DFT results

## Fe4NiAl8 in I4/mmm, u: 8.5, double counting: fixed, kelvin: 600
PBEsol+DMFT at 600 K with U = 8.5 eV and a fixed double counting results
relative DMFT spectral weight of the magnetic ions at the poorer gap edge (taken as 0 for no gap or a gap set by a wide band): 0.0 %

## RbYbBr3 in Pnma
r²SCAN+rVV10 results
magnetic moment: 0.00 μB per atom